DFT results

r2SCAN molecular dynamics predicts that the recoil ejection of Hf from the surface of rearranged form of bare monoclinic HfO2(001) (1.06 nm² slab at 0 K, Hf launched along the outward normal from 0.92 Å below the top atom, 5 bonds to substrate O) (remark: not checked against measurements) has a residual outward E_trans of escaped HfO2 (est., E_recoil = 19.72 eV) of 5.80 eV and a residual outward E_trans of escaped HfO2 (est., E_recoil = 32.86 eV) of 18.75 eV.